- TaN(100) (cubic, clean, distorted), surface Ta atom (bonded to 5 N, and to N of the adsorbate; 0.5 Å below the adsorbate-free surface's top heavy atom) beside reacted SiMe3(NMe2) (split into C3H9Si (on N) and C2H6N (on Ta)), coverage 0.65 per nm²: r2SCAN+rVV10 (remark: the thin slab distorts; the surface is metastable, as it has a lower form; other products may be lower) minimum Ta–N bond length 2.23 Å, maximum bond distance r_max(Ta–N) 2.38 Å, Ta–N bond length to the adsorbate 2.12 Å
- Mo(110) slab with a p(2×1) array of O adatoms in threefold-coordinated hollows (½ monolayer), Ta atom (in C8H24N4Ta; bonded to 4 N, and to 2 O of the surface) of reacted Ta(NMe2)5 (split into C8H24N4Ta (on Mo and O) and C2H6N (on Mo)), coverage 0.89 per nm²: r2SCAN+rVV10 (remark: other products may be lower) minimum Ta–N bond length 2.01 Å, maximum bond distance r_max(Ta–N) 2.24 Å, closest Ta–O contact distance to the surface 2.18 Å, longest Ta–O(surf) bond length 2.19 Å, height above the topmost non-hydrogen atom of the adsorbate-free surface 2.1 Å
- a-SiO2 (4.1 OH/nm²), Ta atom (in C10H31N5Ta; bonded to 5 N, and to O of the surface) of reacted Ta(NMe2)5 (turned into C10H31N5Ta (with H from the slab, on O)), coverage 0.69 per nm²: r2SCAN+rVV10 (remark: one small patch, and a learned potential made the glass; the surface is metastable, as it has a lower form; other products may be lower) minimum Ta–N bond length 2.00 Å, maximum bond distance r_max(Ta–N) 2.47 Å, Ta–O(surf) bond length 2.03 Å, height above the topmost non-hydrogen atom of the adsorbate-free surface 1.3 Å
- bare Ru(0001), Ta atom (in C8H24N4Ta; bonded to 4 N, and to Ru of the surface) of reacted Ta(NMe2)5 (split into C8H24N4Ta (on Ru) and C2H6N (on Ru)), coverage 0.99 per nm²: r2SCAN+rVV10 (remark: other products may be lower) minimum Ta–N bond length 2.05 Å, maximum bond distance r_max(Ta–N) 2.32 Å, Ta–Ru(surf) bond length 2.55 Å, height above the topmost non-hydrogen atom of the adsorbate-free surface 2.4 Å